DFT results

| crystal | symmetry | system | theory | ΔHf of the defect at EF = E_VBM + Eg/2 in its most favorable growth limit [eV] | formation energy of the interstitial with the Fermi level at midgap, referenced to the pure element [eV] |
|---|---|---|---|---|---|
| triclinic Ag3Cu3P2S8 | P1 | carbon interstitial | the study of a defect (r2SCAN, against HSE06's band edges) | 3.15 | 3.15 |